Calculated properties

Task: estimate the HSE06 on r2SCAN+rVV10 geometries result for 2H-WSe2 (P63/mmc) with P on 2.08% of the Se sites (6.7×10²⁰ cm⁻³) (bulk layered crystal, periodic array of neutral dopants, at the undoped r2SCAN+rVV10 lattice, no spin-orbit coupling) (remark: not checked against measurements).
Answer: relative band velocity at E_F (doped/undoped, with the dopant-array band-folding correction) 0.97, spectral weight of the band crossing E_F after unfolding 76 %, fraction of the band's weight on phosphorus at the Fermi surface 6.5 % and site-projected band weight at the Fermi surface (replaced atom, before doping) 0.5 %

Q: What does r2SCAN meta-GGA give for the platinum silicide PtSi (space group Pnma) (MnP-type structure, axes b < a < c, in shear on (010) along [001], other stresses relaxed) (remark: in r2SCAN the structure is unstable, or nearly so, even before it's strained)?
A: The stored elastic energy under 19.2% shear deformation is 126.2 meV per atom and the stored elastic energy under 21% shear deformation is 137.7 meV per atom.

Task: estimate the HISS result for F_i defect in amorphous In-Ga-Zn oxide, cation ratio In:Ga:Zn = 2:2:1 (mean over sites) (remark: a learned potential made the glass; not checked against measurements; a lower hop is often missed; one hop doesn't show how mobile it is).
Answer: minimum E_a for a single F hop (q = -1) 0.93 eV

Task: estimate the r2SCAN meta-GGA result for Os diffusion by exchange with a vacancy in zirconium silicide ZrSi2 (space group Cmcm) (on Zr's site, paired with a vacancy of Zr, axes c < a < b, rich limits set by the pure elements or spontaneous vacancies, ignoring other compounds) (remark: this method missed its lab check; an upper bound; diffusion in real samples may be far faster).
Answer: Zr-rich activation energy for diffusion via equilibrium vacancies 6.64 eV and Si-rich activation energy for diffusion via equilibrium vacancies 5.05 eV

Task: estimate the r2SCAN+rVV10//rev-vdW-DF2 result for CH2CHCH2* → CH2CCH2* + H* on NiSi2(111), Si-terminated, 5.2 CH3 nm⁻² precoverage (1.15 nm² cell) (remark: not checked against measurements).
Answer: reaction energy at infinite separation of the adsorbed species 0.08 eV

Task: estimate the RPBE//r2SCAN+rVV10 result for S-substituted amorphous Al2O3 (14.4 O/nm² replaced, initially bare surface) (1.11 nm² cell) (remark: a rebuilt layer, which a real surface needn't reach; one patch of a glass that a learned potential made; the slab may be too thin).
Answer: surface-modification-induced change in vacuum level relative to the electrostatic potential at the slab center 1.14 eV

Task: estimate the DFT-LDA result for wurtzite BeO with Zn on 8.33% of the cation sites (stress-free, one quasi-random Be44Zn4O48 cell, lowest unconstrained path found for polarization reversal in 48 formula units) (remark: not checked against measurements).
Answer: ΔE_sw (switching barrier) 58.2 meV per formula unit

Q: What does r2SCAN meta-GGA give for an O atom (bonded to 1 In, 1 Ga and 1 Zn; 3.05 Å from the defect) at an O vacancy with one H 6.0 Å away (charge -1; as H on metal; the missing O was bonded to 1 In and 2 Ga; the metals nearest to the vacant site are In at 2.0 Å, Zn at 2.3 Å, Ga at 2.5 Å, Ga at 3.0 Å and In at 3.1 Å) in a-InGaZnO (In:Ga:Zn = 2:3:1) (remark: such values missed their lab check; a learned potential made the glass; it may ionize in a larger cell; metals trap two of the electrons, and in HSE06 such forms are almost never as stable as charge +1)?
A: The ¹⁷O quadrupolar coupling constant C_Q is 4.22 MHz and the electric field gradient asymmetry parameter is 0.37.

Q: What does RPBE on r2SCAN geometries give for solute Zn atoms in tungsten carbide WC (space group P-6m2) (rich limits set by the pure elements or spontaneous vacancies, ignoring other compounds) (remark: the same calculation in r2SCAN missed its lab check)?
A: The W-rich equilibrium activation enthalpy of diffusion via V_W, with its most stable site as the zero of energy is 8.56 eV, the W-rich equilibrium activation enthalpy of diffusion via V_C, with its most stable site as the zero of energy is 6.03 eV, the C-rich equilibrium activation enthalpy of diffusion via V_W, with its most stable site as the zero of energy is 8.15 eV and the C-rich equilibrium activation enthalpy of diffusion via V_C, with its most stable site as the zero of energy is 7.25 eV.

Q: What does r2SCAN+rVV10 give for the reaction Si-H + H2 → Si-H + H2 of one molecule with one Si-H bond in a-SiCN:H (21 at.% H, Si46N32C26H28) (at one 1.46 Å bond picked for a low product, with the attacked Si bonded to 1 H, 2 N and 1 C, and the leaving H to 1 Si, with the molecule beside it, before it reacts) (remark: the glass is a bond-switching model)?
A: The QTAIM charge of the attacked Si center is 2.92 e, the Bader charge of the leaving hydrogen is -0.67 e, the Bader charge q of the attacking H from the incoming molecule is 0.00 e and the partial charge (Bader) on the transferred H is -0.01 e.

Q: What does r2SCAN+rVV10 give for MoCl5 adsorbed on fluorinated bixbyite In2O3(111) with 3.4 bridging F per nm² (coverage 0.56 per nm², intact) (remark: at best metastable, as a reacted form is lower in r2SCAN+rVV10; a bond of the surface opens)?
A: The surface deformation energy is 2.61 eV, the distortion energy of the adsorbate, E_dist,ads is 1.75 eV, the E_int between the deformed adsorbate and surface is -6.75 eV, the ΔE_c,nl on adsorption (nonlocal dispersion term) is -0.62 eV, the ZPE change on adsorption is 0.04 eV and the highest harmonic wavenumber of the adsorbate is 701 1/cm.

Q: What does binary-encounter-Bethe (BEB) theory on G0W0 levels//ωB97X-D3(BJ) give for gaseous pyrrolidine (remark: not checked against measurements)?
A: The electron-impact TICS at 10 eV is 0.110 Å², the electron-impact TICS at 12 eV is 0.390 Å², the electron-impact TICS at 15 eV is 1.74 Å², the electron-impact TICS at 20 eV is 4.67 Å², the electron-impact TICS at 30 eV is 9.16 Å² and the electron-impact TICS at 50 eV is 12.9 Å².

Task: estimate the r2SCAN with HSE06 band edges result for Sb_Al in indium aluminum phosphide InAlP2 (space group P-4m2) (in the growth that favours it most, with chemical potentials relative to the elements of 0 eV for Sb and -1.49 eV for Al) (remark: not checked against measurements).
Answer: defect formation energy at the valence band maximum (q = +2) -0.35 eV, defect formation energy at the valence band maximum (q = +1) 0.51 eV, defect formation energy at the valence band maximum (q = 0) 1.79 eV, defect formation energy at the valence band maximum (q = -1) 3.89 eV, defect formation energy at the valence band maximum (q = -2) 6.28 eV and formation energy with the Fermi level at midgap 1.65 eV

Q: What does HSE06 on r2SCAN geometries give for an O atom (neighbours Zn at 1.83 Å (which has 3 O), In at 2.19 Å (6 O), In at 2.25 Å (5 O); 2.84 Å from the defect) at an O vacancy (charge +1; the missing O was bonded to 2 In, 1 Ga and 1 Zn; nearest metals Zn at 1.9 Å, Ga at 2.0 Å, In at 2.5 Å, In at 2.7 Å and Ga at 3.2 Å) in a-InGaZnO (In:Ga:Zn = 4:1:1) (remark: not checked against measurements; a learned potential made the glass; the structure isn't a minimum in HSE06; this form is never the stable one in HSE06)?
A: The ¹⁷O Fermi contact term is -20.7 MHz, the principal ¹⁷O hyperfine coupling constant of smallest magnitude is -9.3 MHz, the principal ¹⁷O hyperfine coupling constant of intermediate magnitude is -9.8 MHz and the largest-magnitude principal value of the ¹⁷O hyperfine tensor is -43.1 MHz.

Q: What does HISS give for a Ga vacancy near the interface of SiO2 on GaN(1-100) (0.6 Å into the GaN from interface 2, at a site bonded to 3 N + 1 O) (remark: one site in one model; a metastable level in HSE06; includes a wider rearrangement of the stack; the carrier is trapped on other atoms nearby; not converged with the cell's size; the same calculation in HSE06 missed its lab check)?
A: The +3/+2 trap level above the GaN valence band edge is 1.40 eV and the +2/+1 trap level above the GaN valence band edge is 1.03 eV.

Task: estimate the binary-encounter-Bethe (BEB) theory on G0W0 levels//ωB97X-D3(BJ) result for gaseous GeCl2I2 (name: dichlorodiiodogermane) (remark: not checked against measurements).
Answer: electron-impact TICS at 100 eV 18.7 Å², electron-impact TICS at 200 eV 13.8 Å², electron-impact TICS at 500 eV 7.64 Å² and electron-impact TICS at 1000 eV 4.51 Å²